Computed values

compound	space group	functional	remark	highest optical phonon frequency at Γ [cm⁻¹]
tetragonal BiCaPSr2	#123	DFT-PBEsol	without LO-TO splitting	345